| crystal | case | theory | height of the H atom above its initial position at 2.22 fs [angstrom] | height of the H atom above its initial position at 5.36 fs [angstrom] | height of the H atom above its initial position at 10.44 fs [angstrom] | height of the H atom above its initial position at 18.03 fs [angstrom] |
|---|---|---|---|---|---|---|
| InP(100)-(2×2), ending in P dimers with one H each | recoil ejection of H from the surface, T = 0 K, cell area A = 1.39 nm², E_recoil = 3.532 eV, outward and ⊥ surface, outermost H bound to 1 surface P, single trajectory | r²SCAN molecular dynamics | 0.53 | 1.05 | 1.55 | 2.06 |